compound & space group & system & theory & remark & result & experiment \\
\hline
rhombohedral In5As4Sb & R3m & at p = 2 GPa & r²SCAN0 & - & calculated Eg 0.85 eV & - \\
orthorhombic InGa6P7 & Imm2 & (001)-plane biaxial strain: +1.6% & r²SCAN & - & lowest zone-centre optic mode frequency (negative when imaginary) 62.49 cm⁻¹; average electronic part of the relative permittivity 9.600; long-wavelength index of refraction (isotropic average) 3.098 & - \\
TaRh2Ga & P4/mmm & - & HISS & - & density of states N(E) averaged over approximately EF ± 0.2 eV 0.352 states/eV per atom; mean carrier speed at the Fermi energy 7.866 10⁵ m/s & - \\
BaIn3Bi & Fmm2 & - & r²SCAN & - & calculated Eg 0.00 eV & - \\
orthorhombic TaW4Ti & Cmm2 & - & EAM (force field) & - & atomic volume 16.4 Å³ per atom & - \\
MgZn4SeTe4 & R3m & at 1 GPa & GGA-PBEsol & without LO-TO splitting & highest optical phonon frequency at Γ 302 cm⁻¹ & - \\
MgCd3Ge8 & R-3m & - & r²SCAN & - & crystallographic density Dx 5.897 g/cm3; nearest-neighbor distance averaged over all atoms 2.656 angstrom; a-axis length 7.880 angstrom; c-axis length 14.80 angstrom; average distance from Mg to its 8 nearest neighbors 2.942 angstrom; average distance from Cd to its 8 nearest neighbors 2.997 angstrom & - \\
stannite Cu2CdSiTe4 & I-42m & -3% uniaxial strain along [100] & HSE & - & c-axis length 12.04 angstrom; crystallographic density Dx 5.757 g/cm3; nearest-neighbor distance averaged over all atoms 2.586 angstrom; minimum first-shell distance around Cu 2.589 angstrom; maximum distance from Cu to its first-shell neighbors 2.592 angstrom; mean transverse normal strain 1.146 % & unstrained Cu2CdSiTe4 (stannite, I-42m): density = 5.86 g/cm³ (300 K, X-ray); unstrained Cu2CdSiTe4 (tetragonal, I-42m): a = 6.12, c = 11.79 Å \\
cubic diamond (carbon) & - & - & AIREBO (force field) & without LO-TO splitting & highest optical phonon frequency at Γ 1628 cm⁻¹ & highest zone-centre phonon = 1332 cm⁻¹ (diamond, single crystal, Raman) \\
orthorhombic LaScNiCu & Amm2 & - & PET-OMat-S (machine-learned potential) & without LO-TO splitting & highest optical phonon frequency at Γ 193 cm⁻¹ & - \\
orthorhombic Ga3P2As & Imm2 & - & GGA-PBEsol & - & atomic volume 20.9 Å³ per atom & - \\
tetragonal KSr3Zn2 & P4mm & - & WC & - & density of states N(E) averaged over approximately EF ± 0.2 eV 0.900 states/eV per atom & - \\
Hf3TaSe6Te2 & P2/m & - & rVV10 & without LO-TO splitting & highest optical phonon frequency at Γ 217 cm⁻¹ & - \\
YGa & Cmcm & - & GGA-PBEsol & - & density of states N(E) averaged over approximately EF ± 0.2 eV 0.852 states/eV per atom; mean carrier speed at the Fermi energy 2.835 10⁵ m/s; orientationally averaged unscreened plasma frequency 3.276 eV; ⟨ρλ⟩ (orientational average) 15.33 10⁻¹⁶ Ω m² & - \\
Au2ZnSiSe2Te2 & C2 & - & GGA-PBEsol & without LO-TO splitting & highest optical phonon frequency at Γ 398 cm⁻¹ & - \\
A15 Mo3Sn & - & - & r²SCAN & - & Voigt-Reuss-Hill Poisson ratio ν_VRH 0.292; longitudinal sound velocity vl (polycrystalline) 6.110 km/s; transverse elastic wave velocity in the polycrystal 3.312 km/s; Debye temperature (elastic) 431.6 K & - \\
trigonal ScInAl2O6 & P-3m1 & - & r²SCAN & - & CBM effective mass 0.46 m0 & - \\
rhombohedral Hg7S5Se2 & R3m & - & GGA-PBEsol & - & c44 13.13 GPa; Voigt-Reuss-Hill Poisson ratio ν_VRH 0.378; longitudinal sound velocity vl (polycrystalline) 3.162 km/s; transverse elastic wave velocity in the polycrystal 1.401 km/s; Debye temperature (elastic) 158.3 K & - \\
hexagonal YSH & P-6m2 & - & GGA-PBEsol & - & calculated Eg 1.45 eV & - \\
tetragonal TiWMo2Si8 & P4/mmm & - & HISS & - & atomic volume 13.2 Å³ per atom & - \\
SrPd2As2 & I4/mmm & - & HSE & - & lowest zone-centre optic mode frequency (negative when imaginary) 37.10 cm⁻¹ & - \\
TiZrSb & I4mm & - & vdW-DF3-opt2 & - & calculated Eg 0.00 eV & - \\
rhombohedral LiLaNCl & R3m & - & GGA-PBEsol & - & CBM effective mass 0.47 m0 & - \\
orthorhombic Ta4Nb4MnFe & Cmmm & +2.4% axial strain along [010] at fixed cross-section & GGA-PBEsol & - & lowest zone-centre optic mode frequency (negative when imaginary) 74.62 cm⁻¹ & - \\